Simulation summary

O vacancy near the amorphous Al₂O₃/β-Ga₂O₃(2̄01) interface, 1.4 Å into the amorphous Al2O3 from interface 1, total charge 0, reaction: the O vacancy + H2 → 2 H on its cations by RPBE (remark: one path at one site in one model; not checked against measurements) => energy of the final state relative to the neutral site alone and H2 in the gas 0.40 eV